Crystal, Symmetry, Case, Theory, Remark, Top optical phonon [cm-1], lab value
intermetallic LiLuNiSn, "F4̄3m, no. 216", "(001) biaxial strain, ε = -2%", SevenNet-l3i5 (machine-learned potential), without LO-TO splitting, 383, -
intermetallic Zr₄PdAu, "Cmmm, no. 65", -, PBEsol, without LO-TO splitting, 220, -
zinc-blende cadmium selenide, -, -0.8% [111] uniaxial strain, r²SCAN, without LO-TO splitting, 165, "unstrained CdSe (zincblende, F-43m): zone-centre TO phonon = 169 cm⁻¹ (300 K)"
ordered AlAs₀.₅P₀.₅, "R3m, no. 160", -, PBEsol, without LO-TO splitting, 439, -